Nb₂Co₃NiSi₄ (C222); DFT (PBEsol); average distance between Co and its 4 nearest neighbours: 2.205 angstrom